Y5Bi4Sb in Immm, orthorhombic by r²SCAN => average DOS within approximately ±0.4 eV of the Fermi level 0.126 states/eV per atom
Co3Si in P6_3/mmc, hexagonal, Li atom occupying a Si lattice site (LiSi), 25% Li substitution by optB88-vdW => average DOS within approximately ±0.4 eV of the Fermi level 1.320 states/eV per atom, spin polarisation near the Fermi level -53.53 %, net spin magnetic moment per cell 13.9 μB, largest single-site spin moment (m_max) 1.397 μB
Zr3Ge in I-4, tetragonal, Nb atom occupying a Zr lattice site (NbZr) (13-fold site), 4.17% Nb substitution by HSE => average DOS within approximately ±0.4 eV of the Fermi level 0.714 states/eV per atom
Mg2NiCu in Fm-3m, Fe substituting for Cu, 1 in 8 by GGA-PBEsol => average DOS within approximately ±0.4 eV of the Fermi level 0.534 states/eV per atom, spin polarisation near the Fermi level -18.75 %, net spin magnetic moment per cell 2.553 μB, largest single-site spin moment (m_max) 2.339 μB
HfIrGa5 in P4/mmm, tetragonal by SCAN+rVV10 => average DOS within approximately ±0.4 eV of the Fermi level 0.344 states/eV per atom
Mn2IrCo2PtGa2 in P-4m2, tetragonal by r²SCAN+rVV10 => average DOS within approximately ±0.4 eV of the Fermi level 0.433 states/eV per atom, spin polarisation near the Fermi level 23.17 %, largest single-site spin moment (m_max) 3.510 μB
Ta2Nb2RuCo7 in C2/m, monoclinic, Au atom occupying a Co lattice site (AuCo) (site 3 of 4), site fraction 1/21 by HSE => average DOS within approximately ±0.4 eV of the Fermi level 0.835 states/eV per atom
ordered SrPd2Ge1.5Si0.5 in P-4m2, tetragonal by optB88-vdW => average DOS within approximately ±0.4 eV of the Fermi level 0.505 states/eV per atom
La2Au4GaGe3 in P-4m2, tetragonal by BEEF-vdW => average DOS within approximately ±0.4 eV of the Fermi level 0.393 states/eV per atom
Sc2PdZn5 in P2_1/m, monoclinic, Hf atom occupying a Sc lattice site (HfSc) (10-fold site), site fraction 1/8 by r²SCAN+D3(BJ) => average DOS within approximately ±0.4 eV of the Fermi level 0.417 states/eV per atom
Nb2Si3C5 in P3m1, trigonal, Sb atom occupying a Si lattice site (SbSi) (site 3 of 3), 8.33% Sb substitution by HISS => average DOS within approximately ±0.4 eV of the Fermi level 0.228 states/eV per atom
Mg3Zn8Ga in Cm, monoclinic, neutral vacancy on the Zn sublattice (VZn) (site 2 of 6), 36-atom supercell by GGA-PBEsol => average DOS within approximately ±0.4 eV of the Fermi level 0.296 states/eV per atom
Ti4ZnGa11 in P4mm, tetragonal, Nb atom occupying a Ti lattice site (NbTi) (site 3 of 4), 25% Nb substitution by HSE => average DOS within approximately ±0.4 eV of the Fermi level 0.226 states/eV per atom
fluorite-type PtSn2 in Fm-3m, Al substituting for Pt, 1 in 8 by SCAN (remark: doubtful) => average DOS within approximately ±0.4 eV of the Fermi level 0.361 states/eV per atom
Zr2Ti2CrN5 in R3m, rhombohedral, neutral Ti-on-Zr antisite defect (TiZr) (site 2 of 2), 40-atom supercell by GGA-PBEsol => average DOS within approximately ±0.4 eV of the Fermi level 0.385 states/eV per atom, spin polarisation near the Fermi level -3.36 %, net spin magnetic moment per cell 7.965 μB, largest single-site spin moment (m_max) 1.938 μB
Ti4SiBi2 in I4/mcm, tetragonal by HSEsol => average DOS within approximately ±0.4 eV of the Fermi level 0.714 states/eV per atom
ordered InAs0.25Sb0.75 in P3m1, trigonal, neutral vacancy on the Sb sublattice (VSb) (site 1 of 3), 32-atom supercell by r²SCAN => average DOS within approximately ±0.4 eV of the Fermi level 0.116 states/eV per atom
ordered Sn0.5Ge0.4Si0.1 in C2, monoclinic by r²SCAN+rVV10+SOC => average DOS within approximately ±0.4 eV of the Fermi level 0.074 states/eV per atom
Ni2CuBi4 in P2_1/m, monoclinic by HSE => average DOS within approximately ±0.4 eV of the Fermi level 0.291 states/eV per atom
Ba2Pt3PdGa4 in C222, orthorhombic, Sn atom occupying a Ga lattice site (SnGa) (site 2 of 3), site fraction 1/12 by GGA-PBEsol => average DOS within approximately ±0.4 eV of the Fermi level 0.521 states/eV per atom
Sc4IrCo2 in R-3m by r²SCAN+rVV10 => average DOS within approximately ±0.4 eV of the Fermi level 0.611 states/eV per atom
LiPd2 in Fd-3m by MS-PBEl => average DOS within approximately ±0.4 eV of the Fermi level 0.408 states/eV per atom
Ru2Si in C2/m, monoclinic, neutral Ru-on-Si antisite defect (RuSi), 36-atom supercell by GGA-PBEsol => average DOS within approximately ±0.4 eV of the Fermi level 0.749 states/eV per atom
Sr2CaAu2 in P4/mbm, tetragonal by r²SCAN => average DOS within approximately ±0.4 eV of the Fermi level 0.581 states/eV per atom